Computed values

LDA gives monoclinic Cu4SeSO10 in Cm (remark: doubtful: it includes the strain energy of another functional's geometry) a ΔE_mix vs. C2/m Cu2SO5 and C2/m Cu2SeO5 of 3.476 meV atom⁻¹.